Zr6RuIn2 (#189) was studied in r²SCAN, where its mean Bader basin volume (Zr) equals 18.8 Å³, its mean Bader basin volume (Ru) equals 26.4 Å³ and its mean Bader basin volume (In) equals 29.4 Å³.
Within r2SCAN+U, BaPuTiO6 (#163) is found to have a mean Bader basin volume (Ba) of 26.0 Å³, a mean Bader basin volume (Pu) of 14.2 Å³, a mean Bader basin volume (Ti) of 7.0 Å³ and a mean Bader basin volume (O) of 16.2 Å³.
Cs5U2S4AtCl8 (Immm) was studied in r2SCAN+rVV10, where its mean Bader basin volume (Cs) equals 38.2 Å³, its mean Bader basin volume (U) equals 18.3 Å³, its mean Bader basin volume (S) equals 28.5 Å³, its mean Bader basin volume (At) equals 64.1 Å³ and its mean Bader basin volume (Cl) equals 33.2 Å³.
Within r2SCAN+rVV10, BiIn4Te3 (#139) is found to have a mean Bader basin volume (Bi) of 35.2 Å³, a mean Bader basin volume (In) of 23.3 Å³ and a mean Bader basin volume (Te) of 36.3 Å³.
Pt2PdSb (P4/mmm) was studied in r²SCAN, where its mean Bader basin volume (Pt) equals 17.6 Å³, its mean Bader basin volume (Pd) equals 14.9 Å³ and its mean Bader basin volume (Sb) equals 15.9 Å³.
ordered CaPd2Sn0.5Ge1.5 (#115) was studied in r²SCAN, where its mean Bader basin volume (Ca) equals 14.2 Å³, its mean Bader basin volume (Pd) equals 22.0 Å³, its mean Bader basin volume (Sn) equals 21.6 Å³ and its mean Bader basin volume (Ge) equals 19.3 Å³.
V4O9 (Cmmm) was studied in r2SCAN+U, where its mean Bader basin volume (V) equals 7.4 Å³ and its mean Bader basin volume (O) equals 14.8 Å³.
Within r²SCAN, Li4MgTeO6 (#5) is found to have a mean Bader basin volume (Li) of 3.0 Å³, a mean Bader basin volume (Mg) of 4.4 Å³, a mean Bader basin volume (Te) of 8.3 Å³ and a mean Bader basin volume (O) of 14.3 Å³.
Zn6GaAl5 (#65) was studied in r²SCAN, where its mean Bader basin volume (Zn) equals 16.2 Å³, its mean Bader basin volume (Ga) equals 18.1 Å³ and its mean Bader basin volume (Al) equals 13.8 Å³.
RhPtZnGa (#216) was studied in r²SCAN, where its mean Bader basin volume (Rh) equals 16.0 Å³, its mean Bader basin volume (Pt) equals 18.7 Å³, its mean Bader basin volume (Zn) equals 10.0 Å³ and its mean Bader basin volume (Ga) equals 10.6 Å³.
CoPd2Se4 (#74) was studied in r²SCAN, where its mean Bader basin volume (Co) equals 10.4 Å³, its mean Bader basin volume (Pd) equals 18.8 Å³ and its mean Bader basin volume (Se) equals 22.1 Å³.
Within r²SCAN, Zr4CoBi (P21/m) is found to have a mean Bader basin volume (Zr) of 18.8 Å³, a mean Bader basin volume (Co) of 21.9 Å³ and a mean Bader basin volume (Bi) of 35.9 Å³.